DFT results

crystal; space group; case; expt.; theory; remark; result
Cs2LiSbI6; Fm-3m; pressure: 3 GPa; -; PET-OMAD-S (machine-learned potential); without LO-TO splitting; highest-frequency Γ mode without LO–TO splitting 290 cm-1
YbNbO4; Cmmm; -; -; MACE-MPA-0 (machine-learned potential); -; volume 14.0 Å3/atom
PdNiSi2; Pmc21; -; -; PET-MAD-S 1.6 (machine-learned potential); -; volume 13.3 Å3/atom
θ-aluminum oxide; -; -; band gap = 7.4 eV (θ); GW (G0W0@PBEsol); -; calculated energy gap 7.02 eV
MgZnO2; P-4m2; -1.2% isotropic strain within the (100) plane; -; PBE; -; "lattice constant c 4.496 Å; D_calc 4.175 g/cm³; nearest-neighbor distance averaged over all atoms 1.981 Å; smallest first-neighbour distance of zinc 2.001 Å; largest Zn–ligand distance in the first coordination shell 2.004 Å; strain along the (100) plane normal 1.022 %"
MoCoZn2; P4/mmm; -; -; RPBE; -; "DOS within ~0.2 eV of EF 1.006 states/eV per atom; Fermi velocity averaged over the Fermi surface 2.664 10⁵ m/s; spin polarization near the Fermi level -51.13 %; highest spin moment of any atom 1.555 Bohr magnetons"
Co3Cu4Al5; Cmm2; -; -; PBEsol; -; magnetic moment 0.18 μB/atom
Mn3FeGe4; R3; -; -; MACE-MPA-0 (machine-learned potential); -; "GH 71.38 GPa; E_Hill 175.5 GPa; elastic stiffness constant C11 203.5 GPa; elastic stiffness constant C12 62.07 GPa; elastic stiffness constant C13 59.13 GPa; elastic stiffness constant C33 203.8 GPa"